Simulation summary

* Si-CH3-capped amorphous SiO2 with 4.1 groups per nm², one impact of a neutral 15 eV Ar atom, incident normal to the surface, aimed at a point 0.1 Å from the highest Si atom, on a line 1.28 Å from H 1.7 Å above the top and 1.40 Å from C 0.8 Å above the top, slab at 0 K, depths below the host's highest atom, with negative values above it: r2SCAN molecular dynamics (remark: the total energy wasn't well conserved; one trajectory, not a mean; a learned potential made the glass) gain in potential energy (at 196 fs) 6.14 eV, gain in potential energy (at 519.7 fs) 3.23 eV